Formula  Space group  Case  Functional  Remark  Result
vacant O site near the interface of (001)-oriented monoclinic ZrO2 on amorphous SiO2  -  layer: amorphous SiO2, distance from interface 2: 4.6 Å, bonded atoms: 2 Si  HSE06 hybrid DFT  one site in one model; not converged with the cell's size; this method missed its lab check  defect effective U parameter centered on charge state +1 -1.73 eV
ordered Mg0.5Zn0.5O  Pmc21, orthorhombic  P_O, ordered alloy, Wyckoff position 2a, neighbors: 2 Mg + 2 Zn, mean distance 1.98 Å  DD-RSH-CAM  this method missed its lab check on levels  spectral width of the emission at T = 300 K (h⁺ capture, initial q = -1) 0.58 eV
Si2 V1  P6222, hexagonal  diffusion of interstitial Br, host Si pushed off its site and replaced by Br in the relaxed initial state  RPBE on rescaled r2SCAN geometries  not checked against measurements; the lowest interstitial has a host atom off its site, which may take a high barrier to reach; in the undisturbed crystal it would dissolve less, bind to vacancies much more strongly and perhaps move faster; the small cell strains the saddle, raising its energy  migration barrier for 3D diffusion without ZPE correction 1.56 eV; activation energy for three-dimensional migration including r2SCAN zero-point energy 1.56 eV
ordered Hf0.5Zr0.5O2  Pc, monoclinic  La_Zr–V_O, O site, 1 Hf + 2 Zr neighbours at a mean 2.11 Å, net moment 0 μB at charge -1 and 1 μB at charge -2  DD-r2SCAN + one-dimensional multiphonon theory with HSE06 coupling  one charge is never the lowest (negative U); such values missed their lab check badly, and real capture can be far faster  σn (direct multiphonon, 300 K, q = -1) 4.8e-17 cm²
alpha-cristobalite SiO2 (101) surface carrying 4.9 × 10¹⁴ single silanols/cm²  -  gain peak (mostly the O-H stretch of hydrogen-bonded OH bonded to Si) in the infrared difference spectrum (after less before, reacting groups only, field normal to the surface, 20 cm-1 line width) of the step O-HfCl3* + MeOH → O-HfCl2(OMe)* + HCl (earlier: HfCl4 binds at O-H and loses Cl as HCl), slab model with a cell area of 1.6 nm²  r2SCAN+rVV10  not checked against measurements; the product may have lower forms  IR intensity increase ΔI per cell, as one line of the same peak height 160 km/mol
wurtzite AlN  P63mc  Cl on N's site, charge +2  HSE06 (partly with r2SCAN force constants) + T-matrix  not checked against measurements; the defect's scattering is probably a little low; a charged defect's resonance can depend on the cell's size  first (lowest) phonon-scattering resonance frequency, from phase shifts, whether sharp or broad 5.0 THz
bulk MgF2 crystal  P42/mnm  etch reaction MgF2(s) + Hdmae(g) → MgF(dmae)(g) + HF(g) (dmae = 2-dimethylaminoethoxide)  ωB97M-V//r2SCAN+rVV10  only r2SCAN+rVV10 has a lab check's verdict  net reaction energy per atom removed 4.02 eV
ZnInGaO4  R3m  Sb on Ga's site, ordered model, neutral, 1e20 defects/cm³  PBEsol (partly with r2SCAN force constants) + T-matrix and Boltzmann transport  the same calculation in r2SCAN missed its lab check; the real, disordered material conducts heat much less well  average defect scattering rate of 0.5 THz phonons from the force-constant difference alone 0.10 ns⁻¹; average defect scattering rate of 1 THz phonons from the force-constant difference alone 2.8 ns⁻¹; average defect scattering rate of 1.5 THz phonons from the force-constant difference alone 68 ns⁻¹
hydrolysis of the Si–H bond of the silicon cluster model SiH(SiH3)F-H in water  -  associative reaction in pure water with 3 more waters included explicitly  ωB97M-V/SMD//B3LYP-D4  this method missed its lab check  relative Gibbs energy of the pre-reactive complex (25 °C, separated reactants as zero) 17.0 kJ mol⁻¹; ΔGIM relative to the sum of the isolated reactants (adduct intermediate, T = 25 °C) 66.2 kJ mol⁻¹; ΔG_TS2 (Si-H breaking + H transfer, T = 25 °C, relative to the free reactants) 72.9 kJ mol⁻¹; relative Gibbs energy of the post-reaction complex (25 °C, separated reactants as zero) -67.7 kJ mol⁻¹
O-site F in amorphous In-Zn mixed oxide ([In]:[Zn] = 1:1)  -  O site, original bond lengths 1.95 Å (Zn), 2.05 Å (In), 2.11 Å (In)  HSE06 hybrid DFT  a learned potential made the glass; not checked against measurements; one site in one model; includes a lasting rearrangement of the glass  Fermi level, counted upwards from the conduction band minimum, at which the ion takes two electrons and parts into a neutral O vacancy and a distant ion (charge +1) 0.80 eV
third transition state in the aqueous cleavage of the Si-N bond of Si(NHSiH3)F2-NHSiH3 (a cluster model of silicon nitride) by HF with HCl  -  3 further explicit waters, etchant at 1 mol/L, its parts already together, associative path; at this point: Si-O forms  B3LYP-D4/C-PCM  -  Si-N bond distance (bond to the leaving group) 1.856 Å; imaginary frequency (absolute value) 101 cm-1; d(Si–O) of the forming bond 2.969 Å; forming bond–leaving group bond angle 65 degrees
the reaction RhF6* → RhF5* + F* on Rh(111) precovered with 9.9 Si per nm²  -  1.01 nm² cell  harmonic transition-state theory on r2SCAN+rVV10//rev-vdW-DF2  the same calculation in rev-vdW-DF2 missed its lab check on clean surfaces' barriers; the slab's lower magnetic state isn't used; may be too fast, as any rise to the separated fragments isn't counted; further bonds break past the saddle  log10 of the reactive sticking probability at 300 °C 0.0
gaseous ScCl3(thf)  -  name: trichloro(tetrahydrofuran)scandium  ωB97M-V//ωB97X-D3(BJ)  -  Cl 3p component of the MO emptied upon vertical ionization 100 %; r.m.s. radius of the orbital that loses an electron on vertical ionisation 2.5 Å
one Fe atom on a free-standing 1H-WSe2 sheet with an O impurity on one Se site of the upper surface  -  -  rev-vdW-DF2 on r2SCAN+rVV10 geometries  the same calculation in r2SCAN+rVV10 missed its lab check  binding energy at the most stable site, relative to the free atom (positive = bound) 1.47 eV; relative energy of the permeation transition state (reference: isolated atom) -0.49 eV; energy of the most strongly bound site measured from the adatom state on the pristine sheet 0.06 eV; energy relative to an adatom on the pristine sheet at the transition state for passing through 1.04 eV
the reaction 2 Co(iPr-amd)2(g) + SiHCl3(g) + H2(g) → Co2Si(s) + 3 HiPr-amd(g) + CH3CH(CH3)NCCH2(g) + CH3CN(g) + 1/2 C2H4(g) + 3 HCl(g)  -  HiPr-amd: N,N'-diisopropylacetamidine, iPr-amd: N,N'-diisopropylacetamidinate  optB88-vdW//rev-vdW-DF2  this method missed its lab check, putting depositions too far uphill  reaction energy without zero-point or thermal corrections 1.85 eV; ΔG at 200 °C with each gas at 1 bar -2.20 eV; ΔG at 300 °C with each gas at 1 bar -2.99 eV; ΔG at 400 °C with each gas at 1 bar -3.77 eV
GeSe glass  -  reaction Ge-Ge + HF → Ge-F + H-Ge of one molecule with one Ge-Ge bond, one typical site, d(Ge–Ge) = 2.55 Å, attacked Ge bound to 2 Se + 2 Ge, leaving Ge to 3 Se + 1 Ge, ∠(attacked–leaving–neighbor) = 105°, 115°, 132°  transition-state theory on r2SCAN+rVV10  not checked against measurements; a learned potential made the glass; no tunnelling or back reaction  log10 of the frequency factor in s⁻¹ at 25 °C, zero-point term included 14.0; log10 of the rate constant in s⁻¹ from the pre-reaction complex at 400 °C 6.1; common logarithm of the rate per bond in s⁻¹ at sorption equilibrium with 1 bar of gas at 400 °C -3.3; log10 of the frequency factor in s⁻¹ at 400 °C, zero-point term included 13.5; log10 of the rate constant in s⁻¹ from the pre-reaction complex at 900 °C 9.1; common logarithm of the rate per bond in s⁻¹ at sorption equilibrium with 1 bar of gas at 900 °C 0.7
bare m-WO3(001)  -  reaction H2O → OH* + H* (dissociative adsorption), 1.08 nm² simulation cell  transition-state theory on ωB97M-V//r2SCAN+rVV10  r2SCAN+rVV10 missed its lab check on barriers  log10 of the gas-surface reaction rate in s⁻¹ per free site at a reactant gas pressure of 1 Torr and 300 °C 1.3; log10 of the gas-surface reaction rate in s⁻¹ per free site at a reactant gas pressure of 1 Torr and 400 °C 1.4; log10(k/s⁻¹) from the adsorbed state at 100 °C -2.2; log10(k/s⁻¹) from the adsorbed state at 200 °C 0.9; log10(k/s⁻¹) from the adsorbed state at 300 °C 2.9; log10(k/s⁻¹) from the adsorbed state at 400 °C 4.3
otherwise H-terminated Si(001)-(2×1)  -  reaction SiH2Br2(g) → SiH2Br* + Br* (dissociative adsorption) at neighbouring atoms of two dimers in one row (bare Si and bare Si), 2.36 nm² simulation cell  r2SCAN+rVV10  -  Si-Si bond length of the newly formed bond in the product 2.35 Å; d(Br-Si) of the new bond, product 2.25 Å
adsorbate-free Si0.5Ge0.5(001)-2×1  -  band of the scissor of AsH2 bonded to Si (one mode per cell) at the reacting site after the step AsH3(g) → AsH2* + H* (at the two atoms of one dimer (bare Si and bare Si)), slab model with a cell area of 2.5 nm²  rev-vdW-DF2  not checked against measurements; the product may have lower forms  surface-normal component of the infrared intensity per cell 0.8 km/mol
aqueous conversion of [Bi(C6H4O2)(OH)(H2O)2] (roughly square pyramidal, singlet, ligand bound by 2 phenolic O) to [Bi(C6H4O2)(OH)(H2O)] (seesaw, singlet, ligand bound by 2 phenolic O)  -  balanced by liquid water; ligand, in any protonation state: catecholate  LC-ωPBE-D3(BJ)/SMD//B3LYP-D4 with no outer waters  not checked against measurements  standard Gibbs energy change at 25 °C -9.0 kJ mol⁻¹
neutral Si–O bond hydrolysis in Si(OH)F2–OSiH3 (SiO2 cluster model) in water  -  associative reaction in pure water with 4 more waters included explicitly  r2SCAN-D4/SMD//B3LYP-D4  this method missed its lab check; the change with temperature is unreliable  log10 of the per-bond transition state theory rate in s⁻¹ at 80 °C in pure H2O 6.3; log10 of the per-bond transition state theory rate in s⁻¹ at 160 °C in pure H2O 5.7
GB diffusion of Bi in the Σ5 (210)[001] symmetric tilt GB of fcc Cu  -  -  DFT (PBEsol)  the same calculation in r2SCAN missed its lab check  solute segregation energy from the preferred site in bulk copper (negative for binding) -1.86 eV
Nb at the Cu(111)/Ru(0001) coincidence interface  -  one solute atom per 0.72 nm², with Ru strained -2.7% and -2.7% to fit a 13:12 surface-cell match at 16.1° rotation  DFT (PBEsol)  not checked against measurements; an idealized interface, with no sites tried inside the Ru  segregation energy at the most stable site, relative to a substitutional site in bulk Cu (negative = favorable segregation) -1.29 eV
zinc-blende InP  -  Mn_In, charge -1, spin 5/2, about Td symmetry, nucleus: P with 4 In at 2.56 Å, 10.55 Å from the atom with the most spin, mean of 12 alike  HSE06 hybrid DFT  the isotropic part lacks core polarization  ³¹P A-tensor principal component of least magnitude 0.52 MHz; ³¹P A-tensor principal component of second-largest magnitude 0.57 MHz; largest-magnitude principal value of the ³¹P hyperfine tensor 0.73 MHz